Computed values

Crystal	Symmetry	Theory	Remark	Result
PtOF₂	Pca2₁	r²SCAN+rVV10	elastically unstable	elastic constant (C44) -4.4 GPa; elastic constant (C55) 112 GPa; elastic constant (C66) 8.4 GPa
Y₇ScO₁₂	C2/c	DFT-r2SCAN	-	elastic constant (C46) 0.3 GPa
Sr₂YRhO₆	P2₁/c	DFT-r2SCAN	-	elastic constant (C44) 60.7 GPa; elastic constant (C55) 53.3 GPa; elastic constant (C66) 77.7 GPa; elastic constant (C15) -4.5 GPa; elastic constant (C25) 0.1 GPa; elastic constant (C35) 2.1 GPa
Cd2Os2O7	Fd-3m	DFT-r2SCAN	-	elastic constant (C11) 291 GPa; elastic constant (C12) 137 GPa; elastic constant (C44) 102 GPa
Ti₂BC	Cmcm	DFT-r2SCAN	-	elastic constant (C44) 159 GPa; elastic constant (C55) 221 GPa; elastic constant (C66) 172 GPa
BaAg₂SiS₄	I222	DFT-r2SCAN	-	elastic constant (C44) 19.2 GPa; elastic constant (C55) 19.8 GPa; elastic constant (C66) 26.7 GPa
ScNi₈P₂	C2/m	DFT-r2SCAN	-	elastic constant (C44) 107 GPa; elastic constant (C55) 99.8 GPa; elastic constant (C66) 86.1 GPa; elastic constant (C15) 6.4 GPa; elastic constant (C25) -6.3 GPa; elastic constant (C35) 30.0 GPa
CuC₅N₂H₅I	P1̄	r²SCAN+rVV10	-	elastic constant (C45) -10.1 GPa; elastic constant (C46) 4.9 GPa; elastic constant (C56) -1.3 GPa